Computed values

compound & symmetry & system & measured & functional & remark & ionization potential [eV] \\
\hline
Sr2SnI6 & C2/m & sheet, 2 layers & - & DFT-LDA & - & 6.3 \\
CsBr$_2$ & I4/mmm, #139 & (110)-oriented surface, 10.3 Å thick film & - & HISS+SOC & - & 6.5 \\
GaI2 & C2 & (100) surface, 20.6 Å film & - & r²SCAN & - & 6.7 \\
Hg$_2$Cd$_2$MgS$_5$ & I-4m2, #119 & (100)-oriented surface, 4.1 Å thick film & - & r²SCAN & - & 6.0 \\
AuPS$_2$ & Pm, #6 & 2D sheet, 3L & - & MS-PBEl & doubtful & 4.4 \\
BiScSr$_2$O$_6$ & P2$_1$/c, #14 & (010)-oriented surface, 5.8 Å thick film & - & GGA-PBEsol & - & 5.1 \\
YLa$_5$As$_6$ & C2/m, #12 & (010)-oriented surface, 12.8 Å thick film & - & HSE & - & 3.4 \\
ZnBaSe$_2$ & P4$_2$/m, #84 & (101)-oriented surface, 8.5 Å thick film & - & GGA-PBEsol & - & 5.4 \\
Pt$_3$Ti$_2$S$_5$Se$_5$ & Cm, #8 & 2D sheet, layer count 1 & - & HISS & doubtful: this k-mesh is coarse for a metal & 6.6 \\
ZnO & Pnma, #62 & (001)-oriented surface, 13.0 Å thick film & ZnO (P63mc): ionisation energy = 7.7 eV (hole-blocking layer, quoted as HOMO level) & GGA-PBEsol & - & 5.4 \\
CdPb$_3$Te$_4$ & R-3m, #166 & (11-20)-oriented surface, 11.2 Å thick film & - & SOGGA & - & 4.7 \\
GaAl4P2As3 & R3m & (11-20) surface, 7.9 Å film & - & r²SCAN & - & 5.7 \\
ordered In$_{0.8}$Al$_{0.2}$N & I-4m2, #119 & (100)-oriented surface, 6.9 Å thick film & - & SCAN & doubtful: the cells may differ in a second way, such as a distortion that only some of them made, so their differences needn't come from the stated change & 5.4 \\
Sr2CrN3 & P-1 & (001) surface, 18.1 Å film & - & HISS & - & 4.3 \\
Hf3TiS5Se3 & - & sheet & - & GGA-PBEsol & - & 5.7 \\
MnK$_2$Cl$_4$Br$_2$ & I4/mmm, #139 & (101)-oriented surface, 17.0 Å thick film & - & HSE & - & 7.3 \\
Cs2CeCl6 & Fm-3m & (111) surface, 12.2 Å film & - & HISS & - & 8.5 \\
NiO$_2$ & P6$_3$mc, #186 & 2D sheet, 2L & - & DFT-LDA & - & 8.2 \\
ordered Ga$_{0.5}$Al$_{0.5}$Bi & I-42d, #122 & (110)-oriented surface, 9.0 Å thick film & - & HSE & - & 4.4 \\
MnMg$_2$Cl$_6$ & - & neutral antisite magnesium on the chlorine sublattice (next to 2 Mg and 1 Mn) in a sheet, supercell of 27 atoms & - & TASK & doubtful & 4.2 \\
SnCaTeO$_6$ & P312, #149 & (11-20)-oriented surface, 10.6 Å thick film & - & rMS-RPBEl & - & 6.8 \\
VPtSe4 & - & P substituting for Se (site 3 of 4) in a sheet, 12.5% P & - & r²SCAN & - & 5.1 \\
Ga$_5$PAs$_2$Sb$_2$ & Cm, #8 & (010)-oriented surface, 4.1 Å thick film & - & HISS & - & 5.8 \\
HfO$_2$ & P4$_2$/nmc, #137 & (101)-oriented surface, 8.8 Å thick film & - & HSE & - & 7.7 \\